First-principles data

Calculations on Mg3ZnO4 [P4/mmm] (-2.4% uniaxial strain along [001]) with DFT-PBE yield an average Poisson strain of 0.742 %.
With GFN1-xTB (tight binding), we obtain for BC8 Sn a wavenumber of the lowest-lying optical phonon at the Brillouin zone centre (negative if imaginary) of -33.27 cm^-1.
With DFT-PBEsol, we obtain for cubic PbHfO3 [Pm-3m] a G_VRH of 97.78 GPa, a Young's modulus (Voigt–Reuss–Hill average) of 250.3 GPa, a C11 of 371.2 GPa, a C12 of 98.40 GPa and a C44 of 78.05 GPa.
Calculations on BaCdF4 [P4/mmm] with PBE+SOC (remark: doubtful) yield a m_h* (harmonic average over directions) of 3.165 mₑ.
Calculations on a free-standing 2D crystal of WSSe (uniaxial strain of +4% parallel to the shortest primitive vector, no Poisson relaxation) with vdW-DF-C09 yield an ionization energy of 5.52 eV.
Calculations on FePbGeTaO6 [F-43m] with LAK (remark: doubtful: it includes the strain energy of another functional's geometry) yield a formation energy per atom of -1.94 eV per atom.
With DFT (LDA), we obtain for Hf2TiNb3N6 [P3m1] (+3% uniaxial strain along [11-20], other dimensions held) a DOS within ~0.4 eV of E_F of 0.415 states/eV per atom, a strain energy E_s of 14.14 meV per atom and a longitudinal stress in uniaxial tension (+) or compression (−) of 14.30 GPa.
Calculations on ordered Si0.5Ge0.3Sn0.2 [R3m] (under biaxial strain of -0.75% in the (0001) plane) with GFN1-xTB (tight binding) yield an average volume per atom of 24.1 Å3/atom.